Simulation summary

- TaSr6O8(111) slab [Fm-3m, cubic], top layer a half-occupied layer of Sr, then O: DFT (r2SCAN) specific surface energy 0.5 J/m²
- AgCa2Si3(001) slab [Fmmm, orthorhombic], top layer a half-occupied layer of Ca, then AgSi: DFT (r2SCAN) specific surface energy 1.3 J/m²
- Ga2Co3Fe(001) slab [P4/mmm, tetragonal], top layer a half-occupied layer of Co, then Ga, Co and Fe: DFT (r2SCAN) specific surface energy 2.2 J/m²
- Ti2ZnGa3 [Cmmm], (131) surface, ending in Ti2ZnGa3 over Ti2ZnGa3: DFT (r2SCAN) specific surface energy 1.5 J/m²
- Al2Nb3C(100) slab [P4132, cubic], top layer a half-occupied layer of NbC, then Al: DFT (r2SCAN) specific surface energy 2.7 J/m²
- KHoW2O8 [C2/c], (110) surface, ending in O over 2 O: DFT (r2SCAN) specific surface energy 0.7 J/m²
- rock-salt EuS [Fm-3m], (100) surface, ending in EuS over EuS: r2SCAN+rVV10 specific surface energy 0.7 J/m²
- Pt4Ni3Ta(114) slab [I4/mmm, tetragonal], top layer Pt4Ni3Ta, then Pt4Ni3Ta: DFT (r2SCAN) specific surface energy 2.0 J/m²
- Gd8Sn3O8 [C2/m], (100) surface, ending in half a plane of Sn over O: DFT (r2SCAN) specific surface energy 1.0 J/m²
- La5Si3(101) slab [I4/mcm, tetragonal], top layer a half-occupied layer of La, then La and Si: DFT (r2SCAN) specific surface energy 0.9 J/m²
- InCo2Pr(001) slab [Pmma, orthorhombic], top layer In, then Pr: DFT (r2SCAN) specific surface energy 0.7 J/m²
- GaInAg2Te4(001) slab [I-42m, tetragonal], top layer a half-occupied layer of Ag, then 2 Te: r2SCAN+rVV10 specific surface energy 0.3 J/m²
- AgLa2P2O(010) slab [C2/m, monoclinic], top layer AgLa2P2O, then AgLa2P2O: DFT (r2SCAN) specific surface energy 1.0 J/m²
- AgYTe2(100) slab [P-421m, tetragonal], top layer Te, then YAg: r2SCAN+rVV10 specific surface energy 0.6 J/m²
- YVOSe2 [C2/m], (001) surface, ending in half a plane of V over Se: DFT (r2SCAN) specific surface energy 0.7 J/m²
- SnZnCu2Te2Se2(100) slab [C2, monoclinic], top layer a half-occupied layer of Cu, then TeSe: r2SCAN+rVV10 specific surface energy 0.5 J/m²
- TiVF6 [Fm-3m], (210) surface, ending in F (out of TiVF4) over half a plane of F, TiVF3 (out of TiVF4) and 2 F: r2SCAN+U specific surface energy 0.7 J/m²
- CsCl-type InLa(110) slab [Pm-3m, cubic], top layer InLa, then InLa: DFT (r2SCAN) specific surface energy 0.8 J/m²
- Nb2MgS4(100) slab [Pnnm, orthorhombic], top layer a half-occupied layer of MgNb2, then 2 S, 2 S, MgNb2 and 2 S: DFT (r2SCAN) specific surface energy 1.4 J/m²
- maricite-type VMgAgO4(110) slab, top layer O, then O: DFT (r2SCAN) specific surface energy 0.7 J/m²
- Mg2Rh3Te [P-3m1], (10-10) surface, ending in MgRh over RhTe: DFT (r2SCAN) specific surface energy 1.1 J/m²
- SrTiP2O8(101) slab [C2/m, monoclinic], top layer 2 O, then 2 O and P: DFT (r2SCAN) specific surface energy 0.7 J/m²
- Na2O2·8H2O(100) slab [C2/c, monoclinic], top layer H, then O: r2SCAN+rVV10 specific surface energy 0.4 J/m²
- AlYGeO5(010) slab [Pbam, orthorhombic], top layer 2 O, then Y: DFT (r2SCAN) specific surface energy 1.9 J/m²
- Cu3AsSe2S2(001) slab [C2, monoclinic], top layer a half-occupied layer of Cu, then Se: DFT (r2SCAN) specific surface energy 0.4 J/m²
- ScNiP [Pnma], (001) surface, ending in Ni over P: DFT (r2SCAN) specific surface energy 1.9 J/m²
- Ba3SrO4 [Cmmm], (130) surface, ending in half a plane of Ba over O: DFT (r2SCAN) specific surface energy 0.7 J/m²
- germanium ditelluride(100) slab [I-42d, tetragonal], top layer a half-occupied layer of Ge, then 2 Te: r2SCAN+rVV10 specific surface energy 0.4 J/m²
- Er2Rh3Si [R-3m], (01-12) surface, ending in half a plane of RhSi over Er: DFT (r2SCAN) specific surface energy 1.7 J/m²
- In4Ag4Sr3(001) slab [Immm, orthorhombic], top layer Ag, then 2 In: DFT (r2SCAN) specific surface energy 0.7 J/m²
- copper(I) thiocyanate(11-20) slab [P63mc, hexagonal], top layer CuSCN, then CuSCN: DFT (r2SCAN) specific surface energy 0.1 J/m²
- In2Y6O(110) slab [Fm-3m, cubic], top layer a half-occupied layer of Y, then Y2In2O: DFT (r2SCAN) specific surface energy 1.1 J/m²